DFT results

Within r²SCAN, Sc₂SiSe (R-3m) is found to have a reflectance at 450 nm of 37 %, a reflectance at 550 nm of 39 %, a reflectance at 633 nm of 44 % and a reflectance at 650 nm of 45 %.
Within r²SCAN, TiNi₂Pd (P4/mmm) is found to have a reflectance at 450 nm of 67 %, a reflectance at 550 nm of 66 %, a reflectance at 633 nm of 66 % and a reflectance at 650 nm of 68 %.
Y4RhSb (P21/m) was studied in r²SCAN, where its reflectance at 450 nm equals 43 %, its reflectance at 550 nm equals 41 %, its reflectance at 633 nm equals 43 % and its reflectance at 650 nm equals 44 %.
Within r²SCAN, Ca2Cu3Al (P63/mmc) is found to have a reflectance at 450 nm of 57 %, a reflectance at 550 nm of 67 %, a reflectance at 633 nm of 66 % and a reflectance at 650 nm of 65 %.
Within r²SCAN, Zr₆InBi₂ (P-62m) is found to have a reflectance at 450 nm of 47 %, a reflectance at 550 nm of 42 %, a reflectance at 633 nm of 59 % and a reflectance at 650 nm of 60 %.
Within r²SCAN, Zr₂PdAl₃ (P6₃/mmc) is found to have a reflectance at 450 nm of 47 %, a reflectance at 550 nm of 53 %, a reflectance at 633 nm of 53 % and a reflectance at 650 nm of 53 %.
NaRe2O2F6 (C2/m) was studied in r²SCAN, where its reflectance at 450 nm equals 40 %, its reflectance at 550 nm equals 38 %, its reflectance at 633 nm equals 34 % and its reflectance at 650 nm equals 48 %.
Within r²SCAN, Ta₅GeSi₂ (I4/mcm) is found to have a reflectance at 450 nm of 46 %, a reflectance at 550 nm of 51 %, a reflectance at 633 nm of 53 % and a reflectance at 650 nm of 53 %.
Within r²SCAN, Nb₂Rh₆B (Fm-3m) is found to have a reflectance at 450 nm of 66 %, a reflectance at 550 nm of 63 %, a reflectance at 633 nm of 59 % and a reflectance at 650 nm of 58 %.
Within r²SCAN, Zr2Fe (I4/mcm) is found to have a reflectance at 450 nm of 55 %, a reflectance at 550 nm of 58 %, a reflectance at 633 nm of 60 % and a reflectance at 650 nm of 61 %.
Within r²SCAN, Y₂SnGe₂ (Cmmm) is found to have a reflectance at 450 nm of 50 %, a reflectance at 550 nm of 53 %, a reflectance at 633 nm of 54 % and a reflectance at 650 nm of 54 %.
Within r²SCAN, Sc6InSn (P4/mmm) is found to have a reflectance at 450 nm of 40 %, a reflectance at 550 nm of 48 %, a reflectance at 633 nm of 53 % and a reflectance at 650 nm of 53 %.
Within r²SCAN, TbFe₂B₂ (I4/mmm) is found to have a reflectance at 450 nm of 44 %, a reflectance at 550 nm of 41 %, a reflectance at 633 nm of 50 % and a reflectance at 650 nm of 52 %.
BaPtAl (P4/nmm) was studied in r2SCAN+rVV10, where its reflectance at 450 nm equals 44 %, its reflectance at 550 nm equals 60 %, its reflectance at 633 nm equals 66 % and its reflectance at 650 nm equals 66 %.
Within r²SCAN, VNi₃Pd₂ (Cmmm) is found to have a reflectance at 450 nm of 71 %, a reflectance at 550 nm of 72 %, a reflectance at 633 nm of 73 % and a reflectance at 650 nm of 73 %.
Within r²SCAN, Ti₆Al₂C (Fm-3m) is found to have a reflectance at 450 nm of 58 %, a reflectance at 550 nm of 49 %, a reflectance at 633 nm of 48 % and a reflectance at 650 nm of 48 %.